Simulation summary

Calculations on tetragonal PrOI(001) deposited on tetragonal Ba<sub>2</sub>OTe(001) with r2SCAN+rVV10 yield a work of separation W<sub>sep</sub> of 0.219 J/m2, a shortest distance across the interface of 3.74 Å and an interface dipole of -0.0999 eV. Calculations on hexagonal BN(0001) deposited on rhombohedral Sr<sub>2</sub>NBr(0001), lattice match 2 with r2SCAN+rVV10 yield a work of separation W<sub>sep</sub> of 0.185 J/m2, a shortest distance across the interface of 3.44 Å and an interface dipole of -0.0332 eV. Calculations on the anti-rutile-structured Ti<sub>2</sub>N(111)–Nb(110) interface with r2SCAN+rVV10 yield a work of separation W<sub>sep</sub> of 3.69 J/m2, a work of adhesion W<sub>ad</sub> (at most 2γ_metal) of 3.69 J/m2, a wetting angle of 60.6 deg and an interfacial separation of 2.19 Å. Calculations on Fd-3m MgAl2O4(110) on R-3m RbLaO2(10-14) with r2SCAN+rVV10 yield a work of separation W<sub>sep</sub> of 1.20 J/m2, a shortest distance across the interface of 1.82 Å and an interface dipole of 2.25 eV. With r2SCAN+rVV10, we obtain for R-3c LaAlO3(10-14) on Immm Na2PtO2(001) a work of separation W<sub>sep</sub> of 1.10 J/m2, a shortest distance across the interface of 2.12 Å and an interface dipole of 1.72 eV. Calculations on cubic CdTe(100) deposited on trirutile MgTa<sub>2</sub>O<sub>6</sub>(100) with r2SCAN+rVV10 yield a work of separation W<sub>sep</sub> of 0.422 J/m2, a shortest distance across the interface of 2.43 Å and an interface dipole of -0.155 eV. Calculations on rhombohedral Ga<sub>2</sub>O<sub>3</sub>(01-12) deposited on rhombohedral MgTiO<sub>3</sub>(01-12), lattice match 2 with r2SCAN+rVV10 yield a work of separation W<sub>sep</sub> of 3.14 J/m2, a shortest distance across the interface of 1.88 Å and an interface dipole of 0.773 eV. Calculations on fluorite CaF<sub>2</sub>(110) deposited on rhombohedral KLaO<sub>2</sub>(10-14), lattice match 2 with r2SCAN+rVV10 yield a work of separation W<sub>sep</sub> of 0.966 J/m2, a shortest distance across the interface of 2.37 Å and an interface dipole of 0.767 eV. With r2SCAN+rVV10, we obtain for P42/mnm TiO2(110) on P42/nmc HfO2(100) a work of separation W<sub>sep</sub> of 1.39 J/m2, a shortest distance across the interface of 1.73 Å and an interface dipole of 1.43 eV. Calculations on tetragonal NdOBr(001) deposited on cubic InP(110) with r2SCAN+rVV10 yield a work of separation W<sub>sep</sub> of 0.297 J/m2, a shortest distance across the interface of 3.03 Å and an interface dipole of -0.282 eV. With r2SCAN+rVV10, we obtain for cubic CaSe(100) deposited on tetragonal AgGaS<sub>2</sub>(101) a work of separation W<sub>sep</sub> of 0.512 J/m2, a shortest distance across the interface of 2.63 Å and an interface dipole of -1.14 eV. With r2SCAN+rVV10, we obtain for L12 HfIr<sub>3</sub>(111) deposited on hexagonal AlN(11-20) (remark: this method failed a lab check: work of separation) a work of separation W<sub>sep</sub> of 2.79 J/m2. With r2SCAN+rVV10, we obtain for hexagonal WS<sub>2</sub>(0001) deposited on rhombohedral Ga<sub>2</sub>O<sub>3</sub>(0001) a work of separation W<sub>sep</sub> of 0.439 J/m2, a shortest distance across the interface of 2.64 Å and an interface dipole of -0.549 eV. Calculations on P63/mmc GaS(0001) on Pnnm InS(101) with r2SCAN+rVV10 yield a work of separation W<sub>sep</sub> of 0.336 J/m2, a shortest distance across the interface of 3.29 Å and an interface dipole of -0.285 eV. With r2SCAN+rVV10, we obtain for the orthorhombic perovskite-structured NaTaO<sub>3</sub>(001)–TiN(001) interface (remark: this method failed a lab check: a work of adhesion's change between two substrates) a work of separation W<sub>sep</sub> of 1.37 J/m2, a work of adhesion W<sub>ad</sub> (at most 2γ_metal) of 1.37 J/m2 and a wetting angle of 103 deg. Calculations on hexagonal Ru(0001) deposited on trirutile ZnSb<sub>2</sub>O<sub>6</sub>(101) with r2SCAN+rVV10 (remark: this method failed a lab check: work of separation) yield a work of separation W<sub>sep</sub> of 1.74 J/m2. Calculations on cubic PbS(100) deposited on monoclinic NdSe<sub>2</sub>(100) with r2SCAN+rVV10 yield a work of separation W<sub>sep</sub> of 0.863 J/m2, a shortest distance across the interface of 2.82 Å and an interface dipole of -1.19 eV. With r2SCAN+rVV10, we obtain for hexagonal Na<sub>3</sub>Sb(10-10) deposited on rhombohedral MgCN<sub>2</sub>(01-12) a work of separation W<sub>sep</sub> of 0.292 J/m2, a shortest distance across the interface of 2.49 Å and an interface dipole of -0.244 eV. Calculations on cubic TiW(110) [bcc (110)] deposited on cubic BP(110) with r2SCAN+rVV10 (remark: this method failed a lab check: work of separation) yield a work of separation W<sub>sep</sub> of 4.55 J/m2. Calculations on fluorite CaF<sub>2</sub>(110) deposited on cubic Ho<sub>2</sub>O<sub>3</sub>(110) with r2SCAN+rVV10 yield a work of separation W<sub>sep</sub> of 2.11 J/m2, a shortest distance across the interface of 2.21 Å and an interface dipole of -0.0884 eV. With r2SCAN+rVV10, we obtain for P63/mmc Ti(10-10) on Pmn21 WTe2(001) a work of separation W<sub>sep</sub> of 1.80 J/m2, a shortest distance across the interface of 2.67 Å and a CPD of -0.748 eV. Calculations on tetragonal Nb<sub>5</sub>Se<sub>4</sub>(110) deposited on tetragonal AgInS<sub>2</sub>(110) with r2SCAN+rVV10 (remark: this method failed a lab check: work of separation) yield a work of separation W<sub>sep</sub> of 0.847 J/m2. Calculations on tetragonal YSi<sub>2</sub>(001) deposited on B2 ErMg(100) with r2SCAN+rVV10 yield a work of separation W<sub>sep</sub> of 3.05 J/m2, a shortest distance across the interface of 2.71 Å and a CPD of 1.69 eV. Calculations on Pm-3m BaZrO3(100) on Fm-3m CaO(100) with r2SCAN+rVV10 yield a work of separation W<sub>sep</sub> of 1.00 J/m2, a shortest distance across the interface of 2.20 Å and an interface dipole of 0.952 eV.